Simulation summary

Formula  Space group  System  Method  Result
FeAl  Pm-3m  +2.4% equibiaxial strain in (001), other strain components zero  MEAM (force field)  elastic strain energy 10.83 meV per atom; mean in-plane stress (negative in compression) 5.457 GPa
Sr2ZrPbO6  P4mm  -  HSE03  theoretical minimum direct band gap 2.119 eV
TiTaVSi6  P2  (001) plane strained biaxially by -1%  PBE  electronic density of states near the Fermi level (within about 0.2 eV) 0.290 states/eV per atom; elastic strain energy 3.695 meV per atom; mean in-plane stress (negative in compression) -4.473 GPa
Na4MoWO8  F-43m  +1.2% uniaxial strain along [110]  r²SCAN  volumetric mass density 4.424 g/cc; average distance from each atom to its closest neighbor 1.951 Å; minimum first-shell distance around Mo 1.777 Å; d_max from Mo to its first coordination shell 1.778 Å; average Poisson strain -0.309 %